{"formula": "H at an interstitial site near the interface between (11̄00)-oriented 4H-SiC and its SiO₂ overlayer", "case": "1.8 Å into the amorphous SiO2 from interface 2, bonded to 1 O at charge +1, bonded to 1 O at charge -1", "xc": "TASK", "remark": "one site in one model; involves a charge that breaks a bond of the interface's own; the H stays a proton, with its electrons on the stack's own atoms; the same calculation in HSE06 missed its lab check", "+1/0 trap level above the valence band edge of 4H-SiC [eV]": 0.16, "0/-1 trap level above the valence band edge of 4H-SiC [eV]": 1.05}